compound	system	method	remark	arithmetic mean of the S-Si ICOHP over added S atoms bonded to 2 Si [eV]	mean ICOBI per S–Si bond, added S with 2 Si neighbours
rearranged form of bare C54-TiSi2(001), after adsorbing 15.3 S per nm²	surface unit cell of 1.57 nm²	r²SCAN+rVV10	a rebuilt layer, which a real surface needn't reach; from a provisional projection	-6.40	0.90
silicon (100) surface, initially bare with p(2×2) buckled dimers, with 1.7 × 10¹⁴ S atoms/cm² adsorbed	surface unit cell of 1.18 nm²	r²SCAN+rVV10	from a provisional projection	-5.81	0.93